Calculated properties

1. Rh in Fm-3m, Pt on Rh's site at the intrinsic stacking fault on (111): PBEsol on r²SCAN geometries (remark: not checked against measurements) segregation energy at the site closest to the fault plane (negative = bound) 0.035 eV, E_seg at the most stable site near the fault, negative for binding 0.005 eV
2. carborundum (SiC) in P6_3mc, substitutional S on the C site at the (5,3) triple Shockley stacking fault on the (0001) plane, 4H polytype, Zhdanov symbol read towards the Si-terminated face, charge state q = 0: HSE06 on r²SCAN geometries (VASP) (remark: not checked against measurements; the charge may not stay on the guest; a lower structure may be missing) stacking-fault segregation energy (site closest to the fault plane, bulk h-site reference, negative if favorable) -0.349 eV, segregation energy at the most stable site near the fault (relative to the bulk hexagonal site, negative if bound) -0.789 eV
3. substitutional Ti on the Si site 0.6 Å below the Ni-terminated δ-Ni2Si(100) surface, lattice parameters b < a < c: r²SCAN+rVV10 on rescaled rev-vdW-DF2 geometries (remark: the same calculation in rev-vdW-DF2 missed its lab check on pure metals) energy change on moving the impurity to this site from an equivalent site 3.5 Å below the surface 0.31 eV
4. Co/Si-terminated CoSi(100) slab with In substituted for one of its top-layer Si atoms: RPBE on rescaled rev-vdW-DF2 geometries (remark: the same calculation in rev-vdW-DF2 missed its lab check on pure metals) energy change on moving the impurity to this site from an equivalent site 4.4 Å below the surface -1.96 eV
5. aluminium (Al) in Fm-3m, He interstitial at the (111) intrinsic stacking fault: RPBE on rescaled r²SCAN geometries (VASP) (remark: not checked against measurements) E_seg at the most favorable fault site, negative for attraction to the fault -0.265 eV
6. boron nitride (BN) in F-43m, arsenic on a boron site at a coherent twin boundary (CTB) on (111), ortho-twin, in the 0 charge state: HSE06 on r²SCAN geometries (remark: not checked against measurements) segregation energy at the site closest to the fault plane (negative = bound) -0.016 eV, E_seg at the most stable site near the fault, negative for binding -0.080 eV
7. aluminium nitride (AlN) in P6_3mc, substitutional Mg solute on the Al site at the (0001) growth fault (I1), q = -1: r²SCAN (VASP) (remark: not checked against measurements; uncertain by about 0.01 eV from the potential step across the fault) dopant segregation energy at the site closest to the fault plane, taken from the side of the polar fault with the lower dopant energy, negative values meaning segregation is favored 0.196 eV, dopant segregation energy at the most favorable site near the fault, taken from the side of the polar fault with the lower dopant energy, negative values meaning segregation is favored -0.005 eV
8. copper (Cu) in Fm-3m, ruthenium on a copper site at a coherent twin boundary (CTB) on (111): PBEsol on r²SCAN geometries (remark: not checked against measurements) segregation energy at the site closest to the fault plane (negative = bound) 0.028 eV, E_seg at the most stable site near the fault, negative for binding -0.012 eV